First-principles data

At the ωB97X-D3(BJ) level, gaseous AlMeCl⁺ (singlet, cation of: chloro(methyl)aluminium) shows a Al-C distance of 1.901 Å, a Al-Cl distance of 2.006 Å and a C-Al-Cl angle of 180 degrees. At the ωB97X-D3(BJ) level, the transition state of the gas-phase reaction Al(CH3)3 + Si(OH)3(Si(OH)3) → Al(Si(OH)3)(CH3)2 + Si(OH)3(CH3) (singlet path, step 2 of 2; second reactant: a molecular model of an oxygen vacancy, which is an Si-Si bond; surface modeled: silica) (remark: another of the model's groups binds in the highest saddle, which may lie too low) shows a Al-C distance (bond that the reaction breaks) of 4.76 Å, a Al-C Mayer bond order (bond that the reaction breaks) of 0.00, a Si-Si distance (bond that the reaction breaks) of 2.49 Å, a Si-Si Mayer bond order (bond that the reaction breaks) of 0.82, a Al-Si distance (bond that the reaction forms) of 3.21 Å and a Al-Si Mayer bond order (bond that the reaction forms) of 0.04.